Simulation summary

Calculations on a sheet of VTe2 (on the lattice of MoTe2) with PBEsol yield a mean distance to the nearest neighbour of 2.675 Å, a height between the outermost atoms of 3.517 Å and a mean distance from the V site to its 6 nearest neighbours of 2.675 Å.
With PBEsol, we obtain for KLaTi₂O₆ in Pmm2 (+5.4% shear strain between [001] and [010]) a mean distance to the nearest neighbour of 2.078 Å, a shortest distance from O to its first shell of neighbours of 1.903 Å and a longest distance from O to its first shell of neighbours of 2.010 Å.